{"formula": "Si(111):H (1 H per top Si) + 2.6 HCl/nm²", "case": "recoil ejection of H from the surface, outward normal impulse on the hydrogen atom, bound to 1 surface silicon atom and recessed 0.70 Å from the highest atom, 1.15 nm² simulation cell at 0 K", "xc": "r2SCAN+rVV10 on r2SCAN geometries", "remark": "the same calculation in r2SCAN missed its lab check on differences between elements' cohesive energies", "unrelaxed removal energy of neutral H (all atoms fixed) [eV]": 3.62}
{"formula": "Si0.5Ge0.5(100)-(2×1), with one H on each dimer atom, then modified (added HF: 4.9 per nm²)", "case": "recoil ejection of F from the surface, kick along the outward normal to the F atom, which has 1 F-Si bond to the surface and is outermost, 1.22 nm² cell at 0 K", "xc": "r2SCAN+rVV10 on r2SCAN geometries", "remark": "not checked against measurements", "unrelaxed removal energy of neutral F (all atoms fixed) [eV]": 6.77}
{"formula": "rearranged form of amorphous Si3N4 with F and NH", "case": "recoil ejection of NH from the surface, kick along the outward normal to the group NH as a whole, which has 2 N-Si bonds to the surface and whose N lies 0.68 Å below the highest atom, 1.16 nm² cell at 0 K", "xc": "r2SCAN+rVV10 on r2SCAN geometries", "remark": "not checked against measurements; a learned potential made the glass", "unrelaxed removal energy of neutral NH (all atoms fixed) [eV]": 6.95}
{"formula": "α-cristobalite SiO2(101) with 4.9 single silanols per nm²", "case": "recoil ejection of H from the surface, kick along the outward normal to the H atom, which has 1 H-O bond to the surface and is outermost, 1.63 nm² cell at 0 K", "xc": "r2SCAN+rVV10 on r2SCAN geometries", "remark": "not checked against measurements", "unrelaxed removal energy of neutral H (all atoms fixed) [eV]": 5.59}
{"formula": "initially bare TiN(100), then modified (added Cl: 2.8 per nm²)", "case": "recoil ejection of Cl from the surface, kick along the outward normal to the Cl atom, which has 1 Cl-Ti bond to the surface and is outermost, 0.71 nm² cell at 0 K", "xc": "RPBE on r2SCAN geometries", "remark": "not checked against measurements", "unrelaxed removal energy of neutral Cl (all atoms fixed) [eV]": 3.97}